Formula  System  Functional  Remark  Energy (enthalpy) relative to AbBcA BaCcB stacking [meV per unit cell]  Interlayer gap Δz between the interfacial atomic planes [Å]
bilayer of α-In2Se3 (fourfold side up) on α-In2Se3 (fourfold side down) in AbBcA AcBbA stacking  at 4 GPa vertical pressure, sites listed from the bottom up, capitals for anions  rev-vdW-DF2  not checked against measurements; a layer's own planes slip at some shifts, so it may keep its form only by symmetry; sensitive to the choice of valence shells  404.29  3.311